Calculated properties

[ωB97X-D3(BJ)] gaseous Si(OH)3(CH3): electric dipole magnitude = 1.45 D
[ωB97M-V without VV10//ωB97X-D3(BJ)] gaseous MoBr(CO), name: bromo(carbonyl)molybdenum: permanent dipole moment (PDM) = 3.63 D
[ωB97M-V without VV10//ωB97X-D3(BJ)] gaseous ZrCp(OH)2, name: (cyclopentadienyl)dihydroxozirconium: permanent dipole moment (PDM) = 0.42 D
[PBE0-D3(BJ)] gaseous Hf(NMe2)4(PMe3): dipole moment of the molecule, μ = 3.73 D, HOMO level = -5.14 eV, calculated HOMO-LUMO energy gap = 4.77 eV, E_ZPVE = 1151.7 kJ mol⁻¹, standard-state entropy at 298 K = 763 J/(mol K), harmonic IR peak position of the most intense band = 2949 cm⁻¹
[ωB97M-V without VV10//ωB97X-D3(BJ)] gaseous MnI(CO)5, name: pentacarbonyliodomanganese: permanent dipole moment (PDM) = 3.46 D
[scalar-relativistic r²SCAN] an isolated pair of neutral S and V atoms, lowest electronic state found, positive if the V end is positive: dipole moment at a separation of 0.2 Å = -1.31 D, dipole moment at a separation of 0.25 Å = -0.78 D, dipole moment at a separation of 0.3 Å = 1.72 D, dipole moment at a separation of 0.35 Å = 1.57 D, dipole moment at a separation of 0.4 Å = 1.87 D, dipole moment at a separation of 0.45 Å = 4.95 D
[ωB97X-D3(BJ)] gaseous Ti(CH3NCH2)(N(CH3)2)2Cp: electric dipole magnitude = 4.36 D
[scalar-relativistic r²SCAN] isolated F⁰–Al⁰ atom pair, lowest electronic state found, positive if the Al end is positive: dipole moment at a separation of 1.4 Å = 0.10 D
[ωB97X-D3(BJ)] gaseous MoO2(OSi(NH2)3)Br: electric dipole magnitude = 6.37 D
[PBE0-D3(BJ)] gaseous GaMe2(SMe): dipole moment of the molecule, μ = 1.86 D, HOMO level = -6.73 eV, calculated HOMO-LUMO energy gap = 6.18 eV, E_ZPVE = 290.3 kJ mol⁻¹, standard-state entropy at 298 K = 406 J/(mol K), harmonic IR peak position of the most intense band = 779 cm⁻¹
[ωB97M-V without VV10//ωB97X-D3(BJ)] gaseous OsCl, name: osmium monochloride: permanent dipole moment (PDM) = 2.95 D
[ωB97M-V without VV10//ωB97X-D3(BJ)] gaseous CuMe, name: methylcopper: permanent dipole moment (PDM) = 2.22 D
[PBE0-D3(BJ)] gaseous In(nPr)Cl2: dipole moment of the molecule, μ = 4.34 D, HOMO level = -8.12 eV, calculated HOMO-LUMO energy gap = 6.51 eV, E_ZPVE = 250.6 kJ mol⁻¹, standard-state entropy at 298 K = 418 J/(mol K), harmonic IR peak position of the most intense band = 360 cm⁻¹
[ωB97X-D3(BJ)] gaseous Sn(SiH3)Cl: electric dipole magnitude = 2.70 D
[PBE0-D3(BJ)] gaseous Rh(thd)(CO)2, thd: 2,2,6,6-tetramethyl-3,5-heptanedionato: dipole moment of the molecule, μ = 3.14 D, HOMO level = -6.80 eV, calculated HOMO-LUMO energy gap = 5.41 eV, E_ZPVE = 789.2 kJ mol⁻¹, standard-state entropy at 298 K = 606 J/(mol K), harmonic IR peak position of the most intense band = 2111 cm⁻¹
[PBE0-D3(BJ)] gaseous [Cu(OtBu)]2: dipole moment of the molecule, μ = 3.99 D, HOMO level = -5.65 eV, calculated HOMO-LUMO energy gap = 4.18 eV, E_ZPVE = 657.0 kJ mol⁻¹, standard-state entropy at 298 K = 538 J/(mol K), harmonic IR peak position of the most intense band = 1215 cm⁻¹
[ωB97M-V without VV10//ωB97X-D3(BJ)] gaseous InClI, name: chloroiodoindium: permanent dipole moment (PDM) = 2.31 D
[ωB97M-V without VV10//ωB97X-D3(BJ)] gaseous WH, name: tungsten monohydride: permanent dipole moment (PDM) = 2.09 D
[scalar-relativistic r²SCAN] isolated Nb⁰–Re⁰ atom pair, lowest electronic state found, positive if the Re end is positive: dipole moment at a separation of 0.8 Å = -0.23 D, dipole moment at a separation of 0.9 Å = -1.23 D, dipole moment at a separation of 1 Å = -1.60 D, dipole moment at a separation of 1.1 Å = -1.71 D, dipole moment at a separation of 1.2 Å = -1.75 D, dipole moment at a separation of 1.3 Å = -1.84 D
[ωB97M-V without VV10//ωB97X-D3(BJ)] gaseous Nb(vinyl)Cl4, name: tetrachloro(vinyl)niobium: permanent dipole moment (PDM) = 1.63 D
[PBE0-D3(BJ)] gaseous BiMe2(hmds), hmds: bis(trimethylsilyl)amido: dipole moment of the molecule, μ = 1.40 D, HOMO level = -6.29 eV, calculated HOMO-LUMO energy gap = 5.72 eV, E_ZPVE = 789.4 kJ mol⁻¹, standard-state entropy at 298 K = 645 J/(mol K), harmonic IR peak position of the most intense band = 980 cm⁻¹
[ωB97M-V without VV10//ωB97X-D3(BJ)] gaseous TeH(OEt), name: ethoxohydridotellurium: permanent dipole moment (PDM) = 1.19 D
[rev-vdW-DF2] gaseous Al2(C7H17N2O)2(Me)4 (C7H17N2O has SMILES CN(C)CC([O-])CN(C)C), from the crystal with space group P-1, 1 formula unit per primitive cell, hypothetical packing copied from the In analogue, an ordered model of a disordered crystal: magnitude of the molecular dipole = 1.22 D, Al-O bond length (avg.) = 1.923 Å, Al-C bond length (avg.) = 1.997 Å
[ωB97X-D3(BJ)] gaseous Mo(OSi(OH)(OSiH3)2)(OH)Cl4: electric dipole magnitude = 2.40 D